First-principles data

When CoCuTe4 [P21/c] (+1.5% biaxial strain in the (001) plane) is calculated with PBEsol, the length of lattice vector a is 6.504 Å, the b-axis lattice constant is 6.419 Å, the cell length c is 6.266 Å, the density ρ is 8.038 g/cm^3, the mean nearest-neighbor separation is 2.564 Å and the smallest first-neighbour distance of copper is 2.630 Å.